- Co2Pt2NiAl in C2/m: GGA-PBEsol volume 12.5 Å³/atom
- KAlSeS in C2: HSE volume 29.4 Å³/atom
- CuAl2-type iron digermanide, Co_Ge, substituted fraction x = 1/16: r²SCAN density of states within about 0.4 eV of the Fermi level 0.432 states/eV per atom, spin polarisation near the Fermi level -17.79 %, net spin moment of the cell 15.95 μB, largest spin moment on one atom 2.103 μB
- (100) TaNb2Mo5 surface in I4/mmm, 9.0 Å thick film: r²SCAN work function 4.47 eV
- Ir3Ni7 in C2/m, (110) surface, 10.4 Å film: r²SCAN+rVV10 calculated band gap 0.00 eV
- (11-20) Y4CuZn2Ga surface in R-3m, 9.9 Å thick film: GGA-PBEsol density of states within about 0.2 eV of the Fermi level 1.060 states/eV per atom
- Sc5MoN6 in C2/m: r²SCAN shortest distance between two atoms 2.179 Å
- Sn14SiC in I-42m: HSE calculated band gap 0.00 eV